Crystal  Space group  Method  Result
Tb2CuGe4O12  P-1, #2  r2SCAN meta-GGA  nearest neighbours (Ge–O) 1.73 Å; nearest neighbours (Cu–O) 1.95 Å; nearest neighbours (Tb–O) 2.26 Å
RbSr2RuO5  Immm, #71  r2SCAN meta-GGA  nearest neighbours (Ru–O) 1.96 Å; nearest neighbours (Sr–O) 2.47 Å; nearest neighbours (Rb–O) 3.02 Å
AgTiVO5  C2/c, #15  r2SCAN meta-GGA  nearest neighbours (V–O) 1.71 Å; nearest neighbours (Ti–O) 1.88 Å; nearest neighbours (Ag–O) 2.33 Å
K2U2ZrSe6  C2/m  r²SCAN+rVV10  nearest neighbours (Zr–Se) 2.74 Å; nearest neighbours (U–Se) 2.91 Å; nearest neighbours (K–Se) 3.25 Å